Ca3Ta2O8 (R-3m) | HSE06 | lowest zone-center optical phonon frequency (negative if imaginary) -59.34 cm^-1